Relaxed structures from a DFT study of Co at the coincidence interface of Ir(111) with N-terminated WC-type TaN(0001)

They can include metastable forms and reference structures, such as a clean host or a free molecule. Learned potentials proposed many of the starting structures, and made any amorphous part.

A periodic cell (CoIr92N52Ta39, net moment 2.1 μB), relaxed in r2SCAN with the first 42 atoms held:
184
Lattice="10.8748 0 0 -5.4374 9.4178 0 -0.4424 0.3898 22.8331" pbc="T T T"
Ta 2.518 2.429 19.241
Ta 5.437 3.144 19.211
Ta 8.373 3.817 19.227
Ta 0.431 4.548 19.25
Ta 3.359 5.335 19.235
Ta 6.307 6.026 19.199
Ta -1.634 6.714 19.235
Ta -3.7 8.926 19.242
Ta 7.546 0.942 19.285
Ta -0.363 1.655 19.287
Ta 1.271 7.481 19.29
Ta 4.24 8.224 19.278
Ta -0.823 9.672 19.267
N 5.052 4.891 20.339
N -2.933 5.482 20.339
N 4.171 2.059 20.404
N 7.041 2.669 20.366
N -0.926 3.288 20.415
N 2.119 4.188 20.413
N -0.013 6.172 20.416
N 3.01 7.044 20.401
N 6.004 7.678 20.366
N -2.02 8.349 20.378
N 9.274 0.473 20.512
N 1.413 1.151 20.454
N 0.789 9.212 20.477
Ir 5.238 0.463 22.201
Ir -0.283 5.341 22.249
Ir -0.427 0.524 22.306
Ir 2.227 0.54 22.324
Ir 7.886 0.484 22.339
Ir 3.841 2.701 22.312
Ir 6.597 2.845 22.31
Ir -1.568 2.986 22.341
Ir 2.414 5.045 22.276
Ir 5.122 5.132 22.324
Ir -3.023 5.276 22.327
Ir 3.671 7.456 22.255
Ir -4.503 7.576 22.338
Ir -1.763 7.695 22.265
Ir 1.035 7.58 22.386
Ir 1.052 2.857 22.463
Ir -1.247 8.752 1.646
Ir 0.118 1.695 1.722
Ir 2.86 1.653 1.713
Ir 5.601 1.658 1.661
Ir 8.313 1.709 1.682
Ir 1.486 4.049 1.705
Ir 4.223 3.993 1.671
Ir 6.937 4.038 1.66
Ir -1.228 4.089 1.688
Ir 2.837 6.349 1.67
Ir -2.611 6.413 1.669
Ir 0.106 6.413 1.681
Ir 5.537 6.364 1.669
Ir -3.999 8.736 1.692
Ir 1.5 8.75 1.681
Ir 4.201 8.731 1.688
Ir 1.487 0.902 3.926
Ir 4.22 0.886 3.879
Ir 6.928 0.892 3.888
Ir 9.634 0.901 3.911
Ir 2.854 3.232 3.886
Ir 5.568 3.238 3.896
Ir 0.122 3.269 3.909
Ir 8.279 3.256 3.9
Ir -1.244 5.619 3.907
Ir 1.493 5.594 3.912
Ir 4.199 5.586 3.892
Ir 6.912 5.605 3.897
Ir 5.548 7.949 3.903
Ir -2.587 7.965 3.891
Ir 0.14 7.966 3.913
Ir 2.851 7.953 3.881
Ir 0.131 0.12 6.11
Ir 2.855 0.117 6.112
Ir 5.578 0.104 6.132
Ir -1.242 2.476 6.126
Ir 1.479 2.472 6.139
Ir 4.207 2.463 6.128
Ir 6.921 2.463 6.134
Ir -2.6 4.825 6.133
Ir 0.123 4.828 6.132
Ir 2.836 4.814 6.135
Ir 5.562 4.806 6.126
Ir -3.946 7.178 6.108
Ir -1.23 7.183 6.116
Ir 1.488 7.169 6.124
Ir 4.208 7.164 6.112
Ir 2.848 9.516 6.125
Ir 8.248 1.661 8.346
Ir 6.896 4.026 8.349
Ir 5.579 6.347 8.328
Ir -2.551 6.448 8.342
Ir 0.144 6.401 8.334
Ir 4.23 8.712 8.312
Ir -3.939 8.778 8.313
Ir -1.193 8.786 8.341
Ir 0.096 1.69 8.35
Ir 2.822 1.694 8.354
Ir 5.58 1.67 8.357
Ir 1.435 4.043 8.38
Ir 4.179 3.993 8.36
Ir -1.286 4.085 8.379
Ir 2.837 6.336 8.361
Ir 1.5 8.669 8.388
Ir 5.645 7.947 10.447
Ir 9.594 0.806 10.475
Co 1.399 0.957 10.513
Ir 4.204 1.066 10.505
Ir 8.002 3.11 10.538
Ir -0.088 3.267 10.504
Ir 2.662 3.285 10.533
Ir 4.387 5.41 10.516
Ir 7.107 5.648 10.53
Ir -1.034 5.882 10.524
Ir 2.991 7.781 10.484
Ir -2.513 8.107 10.45
Ir 6.874 0.665 10.563
N -0.008 6.261 12.235
N 4.247 1.928 12.289
N 7.14 2.683 12.292
N 2.147 4.059 12.296
N 5.018 4.806 12.299
N -2.948 5.543 12.342
N 2.912 7.075 12.319
N 0.89 9.213 12.28
N 9.285 0.505 12.413
N 1.298 1.159 12.387
N -0.723 3.314 12.375
N 5.846 7.784 12.412
N -2.119 8.411 12.359
Ta 0.462 4.602 13.442
Ta 3.356 5.332 13.444
Ta 1.234 7.485 13.432
Ta -0.805 9.645 13.448
Ta 7.548 0.977 13.484
Ta -0.371 1.685 13.537
Ta 2.563 2.402 13.464
Ta 5.471 3.135 13.469
Ta 8.406 3.842 13.481
Ta 6.265 6.017 13.472
Ta -1.644 6.72 13.464
Ta 4.178 8.205 13.528
Ta -3.732 8.926 13.517
N 2.121 4.109 14.944
N 5.041 4.831 14.946
N 0.023 6.262 14.942
N 9.215 0.474 15.005
N 1.289 1.2 14.998
N 4.208 1.922 14.95
N 7.136 2.641 14.959
N -0.808 3.36 14.983
N -2.898 5.525 14.955
N 2.939 7 14.966
N 5.873 7.716 14.988
N -2.062 8.435 14.97
N 0.847 9.167 14.953
Ta 5.458 3.129 16.346
Ta 7.55 0.951 16.384
Ta -0.39 1.678 16.399
Ta 2.536 2.411 16.365
Ta 8.392 3.844 16.361
Ta 0.442 4.576 16.356
Ta 3.363 5.309 16.35
Ta 6.298 6.026 16.351
Ta -1.644 6.747 16.354
Ta 1.274 7.477 16.363
Ta 4.201 8.201 16.389
Ta -3.733 8.925 16.377
Ta -0.812 9.65 16.362
N 5.03 4.828 17.732
N -2.898 5.536 17.737
N 9.233 0.467 17.813
N 1.292 1.2 17.778
N 4.203 1.928 17.761
N 7.129 2.626 17.758
N -0.812 3.358 17.771
N 2.102 4.106 17.755
N 0.028 6.265 17.771
N 2.934 7.001 17.775
N 5.887 7.721 17.76
N -2.048 8.446 17.76
N 0.858 9.165 17.802

A slab (CoIr93N52Ta39, net moment 1.9 μB), relaxed in r2SCAN with the first 42 atoms held:
185
Lattice="10.8748 0 0 -5.4374 9.4178 0 0 0 33.91" pbc="T T F"
Ta 2.518 2.429 13.333
Ta 5.437 3.144 13.303
Ta 8.373 3.817 13.319
Ta 0.431 4.548 13.342
Ta 3.359 5.335 13.327
Ta 6.307 6.026 13.291
Ta -1.634 6.714 13.327
Ta -3.7 8.926 13.334
Ta 4.614 0.254 13.359
Ta 7.546 0.942 13.377
Ta -0.363 1.655 13.379
Ta 1.271 7.481 13.382
Ta 4.24 8.224 13.37
N 5.052 4.891 14.431
N -2.933 5.482 14.431
N 1.413 1.151 14.546
N 4.171 2.059 14.496
N 7.041 2.669 14.458
N -0.926 3.288 14.507
N 2.119 4.188 14.505
N -0.013 6.172 14.508
N 3.01 7.044 14.493
N 6.004 7.678 14.458
N -2.02 8.349 14.47
N 9.274 0.473 14.604
N 0.789 9.212 14.569
Ir 5.238 0.463 16.293
Ir -0.283 5.341 16.341
Ir 3.671 7.456 16.347
Ir 2.227 0.54 16.417
Ir 7.886 0.484 16.431
Ir 10.448 0.524 16.398
Ir 3.841 2.701 16.404
Ir 6.597 2.845 16.402
Ir -1.568 2.986 16.433
Ir 2.414 5.045 16.368
Ir 5.122 5.132 16.416
Ir -3.023 5.276 16.419
Ir 6.372 7.576 16.43
Ir -1.763 7.695 16.357
Ir 1.035 7.58 16.478
Ir 1.052 2.857 16.555
N 9.226 0.483 6.527
N 1.279 1.205 6.517
N 4.205 1.928 6.51
N 7.135 2.653 6.512
N -0.811 3.378 6.517
N 2.118 4.103 6.511
N 5.044 4.825 6.499
N -2.903 5.549 6.502
N 0.025 6.276 6.518
N 2.954 7.001 6.521
N 5.879 7.722 6.51
N -2.07 8.447 6.513
N 0.858 9.174 6.527
Ta 4.619 0.231 7.511
Ta 7.551 0.958 7.52
Ta -0.394 1.684 7.52
Ta 2.531 2.405 7.506
Ta 5.458 3.126 7.494
Ta 8.393 3.853 7.498
Ta 0.45 4.579 7.508
Ta 3.373 5.303 7.5
Ta 6.297 6.027 7.486
Ta -1.647 6.752 7.499
Ta 1.284 7.479 7.519
Ta 4.206 8.209 7.516
Ta -3.747 8.929 7.505
N 9.227 0.471 9.109
N 1.276 1.196 9.098
N 4.204 1.915 9.089
N 7.136 2.631 9.09
N -0.809 3.36 9.096
N 2.111 4.094 9.09
N 5.038 4.82 9.076
N -2.897 5.538 9.078
N 0.032 6.267 9.096
N 2.949 7.003 9.1
N 5.878 7.726 9.088
N -2.06 8.442 9.091
N 0.866 9.162 9.107
Ta 5.459 3.126 10.446
Ta 6.299 6.028 10.439
Ta 4.627 0.231 10.468
Ta 7.555 0.95 10.481
Ta -0.391 1.675 10.481
Ta 2.531 2.406 10.462
Ta 8.392 3.844 10.452
Ta 0.442 4.574 10.465
Ta 3.365 5.307 10.454
Ta -1.644 6.749 10.454
Ta 1.28 7.476 10.481
Ta 4.209 8.203 10.474
Ta -3.735 8.926 10.46
N 5.034 4.828 11.832
N -2.899 5.535 11.834
N 9.237 0.465 11.908
N 1.288 1.196 11.873
N 4.203 1.928 11.864
N 7.131 2.625 11.857
N -0.815 3.352 11.87
N 2.103 4.104 11.861
N 0.027 6.265 11.88
N 2.942 7.003 11.88
N 5.889 7.721 11.853
N -2.051 8.447 11.861
N 0.861 9.167 11.909
Ir 2.423 2.053 18.639
Ir 5.157 2.053 18.587
Ir 7.867 2.093 18.606
Ir 1.047 4.443 18.623
Ir 3.784 4.391 18.593
Ir 6.496 4.429 18.582
Ir -1.67 4.475 18.609
Ir 2.4 6.744 18.59
Ir -3.052 6.804 18.591
Ir -0.338 6.806 18.6
Ir 5.099 6.754 18.592
Ir -4.44 9.128 18.624
Ir -1.694 9.15 18.572
Ir 1.054 9.143 18.603
Ir 3.757 9.12 18.612
Ir -0.323 2.086 18.655
Ir 1.048 1.291 20.846
Ir 3.769 1.276 20.812
Ir 6.479 1.279 20.816
Ir 9.194 1.285 20.832
Ir 2.411 3.636 20.814
Ir 5.129 3.635 20.815
Ir 7.841 3.643 20.815
Ir -0.313 3.661 20.833
Ir -1.678 6.009 20.824
Ir 1.046 5.997 20.826
Ir 3.758 5.988 20.814
Ir 6.477 5.995 20.814
Ir -3.033 8.349 20.825
Ir 2.396 8.347 20.812
Ir 5.105 8.344 20.828
Ir -0.315 8.351 20.829
Ir 5.13 0.49 23.044
Ir 7.841 0.492 23.046
Ir 3.764 2.857 23.044
Ir 6.484 2.855 23.042
Ir 2.388 5.219 23.045
Ir 5.119 5.207 23.041
Ir 7.842 5.216 23.04
Ir 3.758 7.56 23.037
Ir 6.486 7.561 23.049
Ir 2.413 0.508 23.057
Ir 10.558 0.495 23.071
Ir 1.05 2.861 23.061
Ir 9.198 2.857 23.053
Ir -0.315 5.21 23.055
Ir -1.68 7.576 23.059
Ir 1.036 7.565 23.067
Ir -0.303 2.078 25.235
Ir 2.41 2.075 25.238
Ir 7.83 2.058 25.235
Ir -1.662 4.434 25.241
Ir 6.46 4.412 25.248
Ir -3.018 6.79 25.247
Ir 5.108 6.775 25.233
Ir -4.379 9.141 25.236
Ir 3.755 9.126 25.23
Ir 5.125 2.055 25.256
Ir 3.749 4.437 25.254
Ir 1.04 4.473 25.305
Ir -0.32 6.782 25.297
Ir 2.348 6.775 25.308
Ir -1.636 9.114 25.311
Ir 1.01 9.091 25.319
Ir 1.073 1.305 27.413
Ir 3.766 1.336 27.393
Ir 6.469 1.317 27.397
Ir 9.212 1.303 27.413
Ir -0.348 3.614 27.395
Ir 2.446 3.625 27.39
Co 5.123 3.639 27.399
Ir 7.822 3.612 27.407
Ir -1.807 5.92 27.389
Ir 3.781 5.964 27.395
Ir 6.446 5.995 27.407
Ir -3.078 8.334 27.398
Ir 5.139 8.35 27.412
Ir 2.521 8.416 27.388

A slab (CoIr93N52Ta39, net moment 2 μB), relaxed in r2SCAN with the first 42 atoms held:
185
Lattice="10.8748 0 0 -5.4374 9.4178 0 0 0 33.91" pbc="T T F"
Ta 2.518 2.429 13.333
Ta 5.437 3.144 13.303
Ta 8.373 3.817 13.319
Ta 0.431 4.548 13.342
Ta 3.359 5.335 13.327
Ta 6.307 6.026 13.291
Ta -1.634 6.714 13.327
Ta -3.7 8.926 13.334
Ta 4.614 0.254 13.359
Ta 7.546 0.942 13.377
Ta -0.363 1.655 13.379
Ta 1.271 7.481 13.382
Ta 4.24 8.224 13.37
N 5.052 4.891 14.431
N -2.933 5.482 14.431
N 1.413 1.151 14.546
N 4.171 2.059 14.496
N 7.041 2.669 14.458
N -0.926 3.288 14.507
N 2.119 4.188 14.505
N -0.013 6.172 14.508
N 3.01 7.044 14.493
N 6.004 7.678 14.458
N -2.02 8.349 14.47
N 9.274 0.473 14.604
N 0.789 9.212 14.569
Ir 5.238 0.463 16.293
Ir -0.283 5.341 16.341
Ir 3.671 7.456 16.347
Ir 2.227 0.54 16.417
Ir 7.886 0.484 16.431
Ir 10.448 0.524 16.398
Ir 3.841 2.701 16.404
Ir 6.597 2.845 16.402
Ir -1.568 2.986 16.433
Ir 2.414 5.045 16.368
Ir 5.122 5.132 16.416
Ir -3.023 5.276 16.419
Ir 6.372 7.576 16.43
Ir -1.763 7.695 16.357
Ir 1.035 7.58 16.478
Ir 1.052 2.857 16.555
N 9.226 0.482 6.527
N 1.278 1.205 6.517
N 4.205 1.928 6.51
N 7.135 2.653 6.512
N -0.811 3.378 6.517
N 2.118 4.103 6.511
N 5.044 4.825 6.499
N -2.903 5.549 6.502
N 0.025 6.276 6.518
N 2.954 7.001 6.521
N 5.879 7.722 6.51
N -2.07 8.447 6.513
N 0.858 9.174 6.527
Ta 4.619 0.231 7.511
Ta 7.551 0.958 7.52
Ta -0.394 1.684 7.52
Ta 2.531 2.405 7.506
Ta 5.458 3.126 7.494
Ta 8.392 3.853 7.498
Ta 0.45 4.579 7.508
Ta 3.373 5.303 7.5
Ta 6.297 6.027 7.487
Ta -1.647 6.752 7.499
Ta 1.283 7.479 7.519
Ta 4.206 8.208 7.516
Ta -3.747 8.929 7.505
N 9.227 0.471 9.108
N 1.277 1.196 9.098
N 4.204 1.915 9.089
N 7.136 2.632 9.09
N -0.809 3.36 9.096
N 2.111 4.094 9.09
N 5.038 4.82 9.076
N -2.897 5.538 9.078
N 0.032 6.268 9.096
N 2.949 7.002 9.1
N 5.878 7.726 9.088
N -2.06 8.442 9.091
N 0.866 9.162 9.107
Ta 5.459 3.126 10.446
Ta 6.299 6.028 10.439
Ta 4.627 0.231 10.468
Ta 7.555 0.95 10.481
Ta -0.391 1.675 10.481
Ta 2.531 2.406 10.462
Ta 8.392 3.844 10.452
Ta 0.442 4.574 10.465
Ta 3.365 5.307 10.454
Ta -1.644 6.749 10.454
Ta 1.28 7.477 10.481
Ta 4.209 8.203 10.474
Ta -3.735 8.926 10.46
N 5.034 4.828 11.832
N -2.899 5.535 11.834
N 9.237 0.465 11.908
N 1.288 1.196 11.873
N 4.203 1.928 11.864
N 7.131 2.625 11.857
N -0.815 3.352 11.87
N 2.102 4.104 11.861
N 0.027 6.265 11.88
N 2.942 7.003 11.88
N 5.889 7.721 11.853
N -2.051 8.447 11.861
N 0.861 9.167 11.909
Ir -0.324 2.084 18.65
Ir 2.421 2.052 18.637
Ir 5.156 2.052 18.587
Ir 7.867 2.094 18.604
Ir 1.047 4.442 18.622
Ir 3.783 4.391 18.592
Ir 6.495 4.429 18.582
Ir -1.671 4.475 18.609
Ir 2.4 6.744 18.592
Ir -3.052 6.804 18.591
Ir -0.338 6.807 18.608
Ir 5.099 6.753 18.592
Ir -4.439 9.126 18.623
Ir -1.694 9.149 18.573
Ir 1.053 9.143 18.605
Ir 3.756 9.119 18.611
Ir 1.042 1.29 20.842
Ir 3.768 1.278 20.81
Ir 6.479 1.281 20.816
Ir 9.196 1.288 20.827
Ir 2.412 3.634 20.813
Ir 5.129 3.634 20.816
Ir 7.839 3.644 20.815
Ir -0.313 3.655 20.825
Ir -1.68 6.005 20.831
Ir 1.049 5.994 20.829
Ir 3.759 5.986 20.814
Ir 6.477 5.995 20.815
Ir -3.035 8.35 20.827
Ir 2.399 8.348 20.812
Ir 5.104 8.342 20.828
Ir -0.314 8.354 20.835
Ir 5.13 0.499 23.046
Ir 7.843 0.496 23.043
Ir 3.767 2.861 23.044
Ir 6.481 2.86 23.047
Ir 2.391 5.214 23.045
Ir 5.121 5.203 23.043
Ir 7.842 5.214 23.046
Ir 3.762 7.558 23.038
Ir 2.409 0.514 23.052
Ir 10.557 0.498 23.065
Ir 1.049 2.856 23.059
Ir 9.197 2.856 23.053
Ir -0.315 5.204 23.057
Ir -1.683 7.574 23.061
Ir 1.041 7.563 23.067
Ir 6.483 7.557 23.053
Ir -0.306 2.07 25.241
Ir 7.812 2.069 25.25
Ir -1.661 4.44 25.245
Ir -3.026 6.786 25.24
Ir 5.106 6.763 25.246
Ir -4.385 9.142 25.242
Ir 3.758 9.125 25.236
Ir 2.422 2.083 25.26
Ir 5.121 2.091 25.292
Ir 3.767 4.423 25.276
Ir 6.452 4.409 25.285
Ir 1.041 4.462 25.28
Ir -0.3 6.773 25.305
Ir 2.365 6.765 25.279
Ir -1.656 9.13 25.254
Ir 1.024 9.098 25.266
Ir 6.458 1.238 27.395
Ir 1.06 1.306 27.422
Ir 3.761 1.267 27.392
Ir 9.192 1.295 27.425
Ir -0.343 3.603 27.396
Ir 7.872 3.627 27.393
Ir 2.414 3.686 27.382
Ir -1.762 5.971 27.387
Ir 3.739 5.962 27.385
Ir 6.478 6.037 27.393
Ir -3.043 8.347 27.413
Co -0.321 8.334 27.369
Ir 5.12 8.342 27.417
Ir 2.464 8.407 27.394

A slab (CoIr93N52Ta39, net moment 2.4 μB), relaxed in r2SCAN with the first 42 atoms held:
185
Lattice="10.8748 0 0 -5.4374 9.4178 0 0 0 33.91" pbc="T T F"
Ta 2.518 2.429 13.333
Ta 5.437 3.144 13.303
Ta 8.373 3.817 13.319
Ta 0.431 4.548 13.342
Ta 3.359 5.335 13.327
Ta 6.307 6.026 13.291
Ta -1.634 6.714 13.327
Ta -3.7 8.926 13.334
Ta 4.614 0.254 13.359
Ta 7.546 0.942 13.377
Ta -0.363 1.655 13.379
Ta 1.271 7.481 13.382
Ta 4.24 8.224 13.37
N 5.052 4.891 14.431
N -2.933 5.482 14.431
N 1.413 1.151 14.546
N 4.171 2.059 14.496
N 7.041 2.669 14.458
N -0.926 3.288 14.507
N 2.119 4.188 14.505
N -0.013 6.172 14.508
N 3.01 7.044 14.493
N 6.004 7.678 14.458
N -2.02 8.349 14.47
N 9.274 0.473 14.604
N 0.789 9.212 14.569
Ir 5.238 0.463 16.293
Ir -0.283 5.341 16.341
Ir 3.671 7.456 16.347
Ir 2.227 0.54 16.417
Ir 7.886 0.484 16.431
Ir 10.448 0.524 16.398
Ir 3.841 2.701 16.404
Ir 6.597 2.845 16.402
Ir -1.568 2.986 16.433
Ir 2.414 5.045 16.368
Ir 5.122 5.132 16.416
Ir -3.023 5.276 16.419
Ir 6.372 7.576 16.43
Ir -1.763 7.695 16.357
Ir 1.035 7.58 16.478
Ir 1.052 2.857 16.555
Co -0.388 7.957 5.574
N 0.034 6.291 6.448
N -2.044 8.425 6.447
N 9.219 0.464 6.511
N 1.292 1.192 6.501
N 4.198 1.928 6.513
N 7.117 2.649 6.491
N -0.809 3.383 6.5
N 2.133 4.111 6.49
N 5.047 4.815 6.481
N -2.897 5.534 6.507
N 2.966 6.988 6.524
N 5.889 7.69 6.492
N 0.84 9.153 6.458
Ta 7.555 0.953 7.522
Ta -0.393 1.679 7.517
Ta 2.508 2.398 7.497
Ta 5.46 3.11 7.468
Ta 8.407 3.826 7.49
Ta 0.449 4.575 7.503
Ta 3.371 5.304 7.468
Ta 6.311 6.022 7.458
Ta 4.218 8.228 7.511
Ta -3.744 8.924 7.504
Ta 4.611 0.248 7.591
Ta -1.653 6.727 7.582
Ta 1.31 7.482 7.598
N 9.225 0.474 9.109
N 1.277 1.193 9.098
N 4.207 1.905 9.101
N 7.149 2.621 9.085
N -0.805 3.361 9.096
N 2.097 4.089 9.084
N 5.038 4.821 9.065
N -2.889 5.546 9.09
N 0.028 6.272 9.082
N 2.939 7.01 9.113
N 5.882 7.744 9.084
N -2.058 8.441 9.079
N 0.863 9.161 9.094
Ta 5.461 3.127 10.439
Ta 8.393 3.843 10.45
Ta 3.365 5.306 10.446
Ta 6.297 6.03 10.432
Ta 4.627 0.232 10.479
Ta 7.557 0.95 10.477
Ta -0.39 1.676 10.477
Ta 2.531 2.406 10.459
Ta 0.441 4.573 10.459
Ta -1.646 6.749 10.466
Ta 1.281 7.476 10.492
Ta 4.209 8.204 10.472
Ta -3.736 8.928 10.457
N 5.034 4.829 11.827
N -2.905 5.533 11.836
N 9.237 0.464 11.906
N 1.289 1.198 11.871
N 4.203 1.933 11.865
N 7.13 2.626 11.855
N -0.815 3.352 11.868
N 2.103 4.106 11.857
N 0.028 6.262 11.883
N 2.946 7 11.882
N 5.89 7.72 11.851
N -2.053 8.447 11.864
N 0.862 9.168 11.912
Ir 2.422 2.053 18.637
Ir 5.157 2.052 18.586
Ir 7.867 2.094 18.605
Ir 1.046 4.442 18.623
Ir 3.783 4.392 18.592
Ir 6.495 4.429 18.581
Ir -1.67 4.474 18.61
Ir 2.4 6.744 18.591
Ir -3.052 6.805 18.591
Ir -0.338 6.806 18.605
Ir 5.098 6.754 18.591
Ir -4.44 9.128 18.623
Ir -1.695 9.149 18.572
Ir 1.053 9.143 18.603
Ir 3.757 9.12 18.612
Ir -0.323 2.086 18.655
Ir 1.047 1.291 20.845
Ir 3.768 1.277 20.81
Ir 6.478 1.28 20.814
Ir 9.192 1.285 20.831
Ir 2.411 3.635 20.812
Ir 5.129 3.635 20.814
Ir 7.839 3.644 20.815
Ir -0.313 3.66 20.834
Ir -1.681 6.008 20.829
Ir 1.046 5.995 20.829
Ir 3.757 5.987 20.813
Ir 6.476 5.995 20.813
Ir 2.395 8.347 20.81
Ir 5.104 8.344 20.826
Ir -3.034 8.35 20.826
Ir -0.316 8.353 20.833
Ir 5.128 0.496 23.044
Ir 7.84 0.495 23.044
Ir 3.766 2.86 23.042
Ir 6.48 2.859 23.043
Ir 2.391 5.217 23.045
Ir 5.119 5.203 23.04
Ir 7.839 5.216 23.044
Ir 3.759 7.559 23.035
Ir 6.482 7.559 23.05
Ir 2.412 0.512 23.057
Ir 10.557 0.496 23.068
Ir 1.052 2.86 23.062
Ir 9.194 2.856 23.054
Ir -0.316 5.208 23.06
Ir -1.683 7.578 23.063
Ir 1.037 7.567 23.068
Ir -0.303 2.073 25.234
Ir 7.815 2.062 25.238
Ir -1.664 4.435 25.235
Ir -3.02 6.792 25.241
Ir 5.102 6.762 25.236
Ir -4.384 9.146 25.234
Ir 3.756 9.128 25.225
Ir 2.42 2.082 25.254
Ir 5.121 2.075 25.272
Ir 3.764 4.425 25.27
Ir 6.447 4.407 25.276
Ir 1.036 4.471 25.287
Ir -0.317 6.784 25.293
Ir 2.347 6.777 25.285
Ir -1.639 9.114 25.291
Ir 1.01 9.092 25.295
Ir 1.073 1.306 27.417
Ir 3.797 1.292 27.379
Ir 6.44 1.278 27.384
Ir 9.205 1.299 27.416
Ir -0.35 3.607 27.392
Ir 7.853 3.606 27.386
Ir 2.423 3.674 27.376
Ir -1.808 5.921 27.382
Ir 3.734 5.961 27.381
Ir 6.455 6.027 27.386
Ir -3.085 8.339 27.395
Ir 5.131 8.348 27.414
Ir 2.515 8.415 27.384
